First-principles data

| Formula | Space group | Case | Method | Remark | Result |
|---|---|---|---|---|---|
| KCu4Sb2 | R-3m, No. 166 | relaxed using the r2SCAN functional | HSE06 hybrid DFT | - | ballistic conductance per unit area across the (0001) plane 0.0163 ×10¹⁵ S/m²; ballistic conductance per unit area across the (10-10) plane 0.411 ×10¹⁵ S/m²; ballistic conductance per unit area across the (11-20) plane 0.388 ×10¹⁵ S/m²; ballistic conductance per unit area across the (10-11) plane 0.408 ×10¹⁵ S/m² |
| beta-silicon carbide | - | B–B complex (B_Si–B_C), charge-state-specific ground-state geometry | HSE06 hybrid DFT | not checked against measurements | lowest principal elastic dipole moment at charge -1 and EF = Ev (positive sign: defect expands the lattice) -3.0 eV; intermediate principal value of the elastic dipole tensor (positive = expansive) for charge state -1, Fermi level at the VBM -0.9 eV; P_max(q = -1, EF = E_VBM), largest eigenvalue of the elastic dipole tensor (positive = expansion) -0.9 eV |
| tantalum | Im-3m, No. 229 | migration of the Mn interstitial | RPBE on r²SCAN geometries | the same calculation in r2SCAN missed its lab check; a lower path may be missing | E_saddle,max − E_sub 3.11 eV |
| aqueous cleavage of the Hf-N bond of Hf(NH2)3-NHHf(NH2)3 (a cluster model of a nitrogen-rich nitride of Hf) by HF2⁻ | - | 3 additional explicit waters, etchant concentration 1 mol L⁻¹, via initial coordination of the entering ligand to the metal, not the lowest route located | ωB97M-V/C-PCM//B3LYP-D4 | this method missed its lab check; the metal has fewer neighbors than in many solids, so may react far more easily than its film; the metal may hold too few waters; ωB97M-V's barriers on metals are below measured ones; forms with a further bridge, which can be much lower, were left out | ΔG‡(25 °C, largest rise from reactants or any earlier minimum) 80.6 kJ mol⁻¹ |